Q: What does HSE06 give for the (100) facet of tetragonal RbK2PtO4 (I-4m2) (thickness t = 9.5 Å)?
A: The work function is 4.8 eV.